{"compound": "six-coordinate site of α-AlF3(01-12)", "system": "reaction Al(CH3)* + F* + CH4(g) → Al(CH3)2* + HF(g) at a top Al atom (originally bonded to 6 F), periodic surface cell, 1.92 nm² in area", "method": "ωB97M-V//r2SCAN+rVV10", "remark": "not checked against measurements", "ligand-uptake reaction energy [eV]": 3.10}
{"compound": "β-phase ZrF4(100) with a single added ZrF4 unit", "system": "reaction Zr* + F* + HBr(g) → ZrBr* + HF(g) at the added Zr atom (originally bonded to 6 F), periodic surface cell, 1.54 nm² in area", "method": "HSE06-D3(BJ)//r2SCAN+rVV10", "remark": "not checked against measurements", "ligand-uptake reaction energy [eV]": 0.17}
{"compound": "fluorinated monoclinic HfO2(-111), with 18.3 F per nm²", "system": "reaction Hf* + THF(g) → Hf(THF)* at a top Hf atom (originally bonded to 6 F; already out on the surface, 6.3 Å from its lattice site), in a rebuilt form of the surface, 1.31 nm² cell", "method": "rev-vdW-DF2//r2SCAN+rVV10", "remark": "not checked against measurements; a state may be metastable; the surface has many rebuilt forms, and lower ones may exist; the surface is metastable, as it has a lower form", "ligand-uptake reaction energy [eV]": -1.38}
{"compound": "clean α-Al2O3(0001) surface", "system": "reaction AlCl3(THF)* + THF(g) → AlCl3(THF)2* at a top Al atom (originally bonded to 3 O), periodic surface cell, 1.37 nm² in area", "method": "RPBE//r2SCAN+rVV10", "remark": "not checked against measurements; a state may be metastable; crowded by its periodic images", "ligand-uptake reaction energy [eV]": 0.33}
{"compound": "six-coordinated surface site of GaF3(01-12)", "system": "reaction Ga* + TMEDA(g) → Ga(TMEDA)* (TMEDA = tetramethylethylenediamine) at a top Ga atom (originally bonded to 6 F), periodic surface cell, 2.01 nm² in area", "method": "HSE06-D3(BJ)//r2SCAN+rVV10", "remark": "not checked against measurements", "ligand-uptake reaction energy [eV]": -2.90}